compound; case; method; remark; in-plane stress along the cell's 5.19 Å edge (of the equally strained bulk crystal, positive if tensile) [GPa]; in-plane stress perpendicular to the cell's 5.19 Å edge (of the equally strained bulk crystal, positive if tensile) [GPa]; in-plane shear stress magnitude along the cell's 5.19 Å edge (of the equally strained bulk crystal) [GPa]; surface stress along the cell's 5.19 Å edge (positive if tensile) [N/m]; surface stress perpendicular to the cell's 5.19 Å edge (positive if tensile) [N/m]; magnitude of the shear surface stress along the cell's 5.19 Å edge [N/m]
polar o-phase (Pca21) HfO2 (110) film with 8 layers of metal ions and vacuum on both sides; polar axis c, at +3% biaxial strain, bare; r2SCAN+rVV10; not checked against measurements; 13.06; 11.70; 0.02; -2.81; 0.63; 0.02